Computed values

compound, case, theory, remark, E_CBM - E(0/-) [eV], E(0/2-) - E_VBM [eV], E(0/-) - E_VBM [eV]
oxygen interstitial in melt-quenched amorphous InGaZnO4 (3 K/ps), "at a site where it rests at charge 0 as a peroxide ion, with O bonded to Zn at 1.97 Å, Ga at 2.11 Å, In at 2.29 Å, and O bonded to Zn at 2.08 Å, Zn at 2.14 Å", HSE06 (relaxed in HSE06), "a learned potential made the glass; not checked against measurements, and a related check on crystals missed; one site in one model; includes a lasting rearrangement of the glass", 0.85, 1.60, 1.81